DFT (PBE) predicts that PdNiGe2 (P21/m) has a DOS within ~0.2 eV of EF of 0.369 states/eV per atom.
vdW-DF-cx predicts that the (110) surface of L10 NiPt (P4/mmm) (17.1 Å film) has a surface energy per unit area of 2.81 J/m^2.